First-principles data

| Compound | Symmetry | Method | Remark | Enthalpy of mixing ΔH_mix from the Pmmn end members MoSnS₄ and MoSnSe₄ [meV per atom] |
|---|---|---|---|---|
| Mo2Sn2Se5S3 | Pm | PET-OMAD-S (machine-learned potential) | doubtful: it includes the strain energy of another functional's geometry | 10.04 |